First-principles data

r2SCAN meta-GGA run on In3PAs2 [Imm2] finished: electron effective mass m* = 0.03 m_e
r2SCAN meta-GGA run on CuLi2SbS4 [Pc] finished: electron effective mass m* = 0.42 m_e
r2SCAN meta-GGA run on Zn3CdS2Te2 [P3m1] finished: electron effective mass m* = 0.15 m_e
r²SCAN+rVV10 run on Mg4Ra4SbP3H4 [P3m1] finished: electron effective mass m* = 0.41 m_e
HISS run on tin(II) selenide (SnSe) [P21/m], two-dimensional crystal, 4 layers (remark: doubtful: the cells may differ in a second way, such as a distortion that only some of them made, so their differences needn't come from the stated change) finished: electron effective mass m* = 0.15 m_e
GGA-PBEsol run on Sc2CuS2Te2O14 [P-1] (remark: doubtful: a reported test of magnetic order or of stability may not show what is said of it) finished: electron effective mass m* = 3.03 m_e
vdW-DF2 run on Sn2SrO3 [Cmcm] finished: electron effective mass m* = 0.33 m_e
r2SCAN meta-GGA run on Au4K4SeS7 [Imm2] finished: electron effective mass m* = 0.68 m_e
DFT-LDA run on Au2Rb2SeTe [Amm2] finished: electron effective mass m* = 0.53 m_e
r²SCAN+rVV10 run on Pb2Sn2Se2STe [Amm2] finished: electron effective mass m* = 0.25 m_e
r2SCAN meta-GGA run on Al2CaTe4 [P4/nbm] finished: electron effective mass m* = 0.28 m_e
DFT-LDA run on Bi4SrBaO8 [Cm] finished: electron effective mass m* = 0.45 m_e